First-principles data

Calculations on Ca3HgFe12Ti16O48 (R3) with r2SCAN+U yield a modulus of rigidity of 100 GPa and a Young's modulus of 258 GPa.
Calculations on SnV4O12 (C2) with r2SCAN yield a ρ_calc of 3.41 g cm⁻³, a signed distance to the hull of all other phases (positive above) of 38 meV per atom and a cohesion energy of 5.63 eV atom⁻¹.